Computed values

harmonic transition-state theory on rev-vdW-DF2 run on reaction MoH2Cp2* → MoHCp2* + H* on Mo(110) precovered with 1.7 (Cp) per nm², A = 1.75 nm² (remark: this method missed its lab check on clean surfaces' barriers; may be too fast, as any rise to the separated fragments isn't counted) finished: log10(k_f/s⁻¹) at 200 °C = 9.7, log10(k_f/s⁻¹) at 300 °C = 10.4, log10(k_f/s⁻¹) at 400 °C = 10.9, base-10 logarithm of the reaction probability per incident gas molecule at 300 °C, if not blocked by the layer = 0.0